DFT results

formula	space group	system	theory	remark	result
diamond(111), with one H on each top C atom, after replacing 18.3 H per nm² by Cl	-	0.88 nm² cell	r2SCAN+rVV10	a rebuilt layer, which a real surface needn't reach; this method missed its lab check on level shifts	change in the vacuum level from the unmodified surface, with potentials aligned deep in the slab 2.85 eV
amorphous silicon oxycarbide with 9% C and no H (modelled as Si42C10O64)	-	reaction Si-C + HBr → Si-Br + H-C of one molecule with one Si-C bond, at one 1.97 Å bond picked for a low product, with the attacked Si bonded to 3 O and 1 C, and the leaving C to 4 Si at angles of 100°, 110° and 111° to the bond, at the transition state	r2SCAN+rVV10	the glass is a bond-switching model; other bonds change too; the highest of 2 saddles; a higher saddle may lie on the way	Bader charge on the attacked Si atom 3.04 e; Bader effective charge of the departing C atom -2.66 e; q<sub>Bader</sub>(Br of the molecule) -0.66 e; transferred-H Bader charge 0.67 e
Pt/Zn(0001) (single adatom, B step, triangular microfacet)	-	-	RPBE	the same calculation in r2SCAN+rVV10 missed its lab check on barriers	diffusion barrier for hops on the terrace above the step 0.002 eV
gallium arsenide	-	Ir<sub>i</sub> center, in its lowest form at each charge	DD-r2SCAN	the spin is unsure	(+/0) level relative to the valence band maximum 0.46 eV; pressure dependence of the (+1/0) level above E<sub>V</sub>, d(E<sub>T</sub> − E<sub>V</sub>)/dP -7 meV/GPa; linear pressure coefficient of E<sub>CBM</sub> − ε(+1/0) 121 meV/GPa
[Ca(C<sub>2</sub>H<sub>3</sub>O<sub>2</sub>)(OH)(H<sub>2</sub>O)<sub>4</sub>] in water	-	capped octahedral, singlet, ligand bound by 2 carboxyl O; ligand, in any protonation state: acetate	B3LYP-D4/C-PCM with 12 explicit outer waters	-	average Ca–O(carboxyl) bond length 2.513 Å; average Ca–OH bond length 2.324 Å; mean Ca–O(H2O) bond length 2.455 Å; number of H-bonds donated by the solute to the outer waters 8; count of accepted hydrogen bonds from outer-sphere water 7
(CH3)2NNH2 adsorbed on the Mo(110) surface precovered with 10.7 × 10^14 NH/cm²	-	in-plane cell area 1.12 nm²	r2SCAN+rVV10//rev-vdW-DF2	the same calculation in rev-vdW-DF2 missed its lab check on clean surfaces; it binds differently on the clean surface	change in adsorbate binding energy from the clean surface (positive = weakened, negative = strengthened) 1.30 eV
Ge dangling bond with three Ge back-bonds in the near-interface region of Ge(001) covered by GeO<sub>2</sub>	-	0.9 Å into the Ge from interface 1, total charge 0, reaction: Ge-H + HCl → Ge-Cl + H2	r2SCAN+rVV10	one path at one site in one model; not checked against measurements	activation barrier in the forward direction 1.67 eV; reverse barrier 1.06 eV; ΔE = E<sub>final</sub> − E<sub>initial</sub> 0.61 eV
clean Si-Co-Si trilayer-terminated CoSi<sub>2</sub>(111)	-	surface Si atom (bonded to 3 Co and 3 Si, and to Ti of the adsorbate; level with the adsorbate-free surface's top heavy atom) beside intact adsorbed TiBr4, coverage 0.91 per nm²	r2SCAN on r2SCAN+rVV10 geometries	partly dissociated, with a bond stretched by over 18%; at best metastable, as a reacted form is lower	net Bader charge of the silicon atom in the ground state 0.53 e; Bader charge on Si in the core-hole state, including the charge of the hole -0.35 e
amorphous indium gallium zinc oxide with an atomic ratio of In:Ga:Zn = 3:2:1	-	defect-free	HSE06 on r2SCAN geometries	such values missed their lab check; a learned potential made the glass	¹⁷O C_Q magnitude averaged over sites and over 8 quenched models 3.89 MHz; smallest site-averaged ¹⁷O C_Q magnitude among 8 quenched models 3.78 MHz; mean ¹⁷O QCC magnitude (C_Q, highest of 8 quenched configurations) 4.10 MHz; 1σ variation of the mean ¹⁷O C_Q magnitude across 8 quenched samples 0.10 MHz; average absolute ⁶⁷Zn quadrupole coupling constant C_Q over 8 quenched models 21.3 MHz; mean size of the quadrupole coupling C_Q of ⁶⁷Zn, lowest of 8 quenched samples 20.5 MHz
pristine Co(0001)	-	ordered monolayer of the carboxylic acid C13H10O2 (R-COOH → RCOO* + ½ H2, R = biphenyl-4-yl)	BEEF-vdW on rev-vdW-DF2 geometries	this kind of calculation missed its lab check	most stable coverage by energy per molecule (among 3.17, 3.81 and 4.76) 3.81 molecules/nm²
HBr-mediated Ti–O bond scission in the TiO<sub>2</sub> model cluster Ti(OH)<sub>3</sub>-OTi(OH)<sub>3</sub> in water	-	3 further explicit waters, etchant at 1 mol/L, its parts already together, a path on which the metal first binds the new group	ωB97M-V/C-PCM//B3LYP-D4	this method missed its lab check; the change with temperature is unreliable; rough, as its top isn't a saddle; the metal has fewer neighbors than in many solids, so may react far more easily than its film; the metal may hold too few waters; ωB97M-V's barriers on metals are below measured ones; forms with a further bridge, which can be much lower, were left out	per-bond log10 TST rate (rate in s⁻¹) for 1 M preassociated etchant at T = 80 °C 3.7
α-quartz SiO2	P3221	As on Si's site next to Zr on Si's site, net spin 1 μB at charge 0 and 0 μB at charge -1	DD-r2SCAN	one charge is never the lowest (negative U)	(0/-) level relative to the valence band maximum 5.46 eV; (0/-) level's depth below the conduction band minimum 5.12 eV
gas-phase reaction Hf(CH3O)(MeCp)2(CH3) + Si(NH2)4 → Hf(CH3O)(MeCp)(CH3)(NH2) + Si(NH2)3(cyclo[C(CH3)CHCHCHCH])	-	second reactant: a molecular model of an amino group; surface modeled: silicon nitride	ωB97X-D3(BJ)	another of the model's groups binds in the highest saddle, which may lie too low	activation entropy at 298 K and 1 bar relative to the separated reactants on the singlet surface -213.6 J/(mol K); zero-point energy correction to the activation enthalpy from separated reactants (singlet pathway) 11.0 kJ mol⁻¹
PH<sub>3</sub>/Rh(100) adsorption system	-	-	detailed balance with unit sticking on r2SCAN+rVV10//rev-vdW-DF2	the same calculation in rev-vdW-DF2 missed its lab check on binding energies	log10 k<sub>des</sub>(200 °C) in s⁻¹ -5.2; log10 k<sub>des</sub>(300 °C) in s⁻¹ -1.7; log10 k<sub>des</sub>(400 °C) in s⁻¹ 0.8
OH-terminated monoclinic ZrO<sub>2</sub>(001) (7.5 bridging OH nm⁻²)	-	band of the antisymmetric Zr-O stretch of O bonded to Hf and two Zr (mixed with the skeletal bend at Hf bonded to three Cl and three O; one mode per cell) at the reacting site after the step O-H* + HfCl4 → O-HfCl3* + HCl, 1.1 nm² cell	r2SCAN+rVV10	not checked against measurements; the product may have lower forms; less sure, as it couples to atoms that were held	infrared intensity per cell for polarization perpendicular to the surface 11 km/mol
InAs:Sc (F-43m, N_Sc = 2.8×10²⁰ cm⁻³, 1.56% of In sites)	-	periodic array of neutral dopants, at the undoped r2SCAN+rVV10 lattice, no spin-orbit coupling	r²SCAN	not checked against measurements	doping-induced valence band edge shift (aligned at the host cores) -0.033 eV; unfolded spectral weight of the valence band maximum 97 %; Sc character at the top of the valence band 1.3 %; conduction-band shift ΔE<sub>c</sub> relative to the undoped crystal, aligned at the host cores 0.049 eV; fraction of spectral weight preserved at the conduction band edge 97 %; Sc-projected weight of the conduction-band edge 0.3 %
TaSi2	P6222	Hf on Ta's site, rich limits set by the pure elements or spontaneous vacancies, ignoring other compounds	optB86b-vdW on r2SCAN geometries	not checked against measurements	Hf impurity formation energy in the Ta-rich limit, referenced to bulk Hf -0.16 eV; Hf impurity formation energy in the Si-rich limit, referenced to bulk Hf -1.52 eV
amorphous HfO<sub>2</sub> on an amorphous In<sub>3</sub>GaZn<sub>2</sub>O<sub>8</sub> substrate	-	O atom (bonded to 1 Al at 1.88 Å, 1 Zn at 1.94 Å and 1 In at 2.11 Å; bonded to the added Al; 1.3 Å into the amorphous In3GaZn2O8 from the interface) at Al on In's site with added H (charge +1; 0.6 Å into the amorphous In3GaZn2O8 from the interface) in a stack	HSE06	one small model of the interface	ground-state IAO charge of O -0.99 e
HZO	Cmmm	Pd<sub>Zr</sub> center	r²SCAN	this charge state isn't settled	Bader charge of the Pd atom in charge state +2 1.51 e
ligand redistribution SiF<sub>4</sub>(g) + AlI<sub>3</sub>(g) → SiF<sub>3</sub>I(g) + AlFI<sub>2</sub>(g)	-	-	ωB97X-D3(BJ)	-	ΔS<sub>rxn</sub> at 298 K and 1 bar 27.1 J/(mol K); ZPE correction to ΔH<sub>rxn</sub> -1.7 kJ mol⁻¹
Sn atom dissolved interstitially in amorphous MoN	-	relaxed from the largest voids, mean over sites	r²SCAN	a learned potential made the glass	Bader effective charge of Sn at the easiest hop's saddle, positive for electron loss 0.78 e; volume assigned to tin by Bader partitioning at the transition state of the lowest-activation-energy hop 17.8 Å^3; atomic magnetic moment of Sn at the saddle of the minimum-barrier hop 0 μB; Sn nearest-neighbor distance in the transition state of the easiest hop 2.17 Å
wurtzite GaN with Sr on 8.33% of the cation sites and Zr on 8.33% of the cation sites	-	stress-free, one quasi-random Ga40Sr4Zr4N48 cell, single domain	HSE06	not checked against measurements	piezoelectric constant e<sub>33</sub> 0.90 C/m²; piezoelectric constant e<sub>31</sub> -0.40 C/m²; piezoelectric constant e<sub>15</sub> -0.31 C/m²; e31,f -0.72 C/m²
F_O defect in an a-HfO<sub>2</sub>/a-SiO<sub>2</sub> stack between TiN(001) electrodes with 1.7 surplus O/nm²	-	5.4 Å from the electrode's outer plane at interface 1 (with the amorphous HfO2), in the amorphous HfO2, at a site bonded to 4 Hf, 8.6×10¹³ per cm²	HSE06	one site in one model; includes another atom's leaving its site	q at E<sub>F</sub> of the electrode 1 e; ΔN<sub>Bader</sub> of the electrode due to the defect (positive for electrons gained) 0.55; d(F–Hf), shortest bond of the F atom 2.200 Å; Q<sub>Bader</sub>(F) -0.82 e
4H-silicon carbide	-	(Be<sub>Si</sub>–Sc<sub>Si</sub>) defect complex, 4H polytype, charge -2, spin 1/2, on the hexagonal site of Si and the quasi-cubic site of Si, about Cs symmetry, nucleus: Be with 4 C at 1.87 to 1.92 Å, part of the defect, 1.88 Å from the atom with the most spin	r2SCAN on HSE06 geometries	-	⁹Be Fermi contact parameter 4.35 MHz; axial hyperfine constant (A∥ − a<sub>iso</sub>)/2 of the ⁹Be nucleus -0.82 MHz; e²qQ/h (⁹Be) 0.30 MHz; atomic spin population (Voronoi partitioning) 0.004 electrons